reaction Ru(cymene)(tmm)* → Ru(CH2C(CH)CH2)(cymene)* + H* on Ru(0001) precovered with 5.0 O per nm², 1.59 nm² cell, cymene: p-cymene, tmm: trimethylenemethane
functional: r2SCAN+rVV10//rev-vdW-DF2
remark: the same calculation in rev-vdW-DF2 missed its lab check on clean surfaces' barriers; the barrier may be too low, as DFT didn't follow the whole path
barrier height from the adsorbed reactant to the transition state: 0.58 eV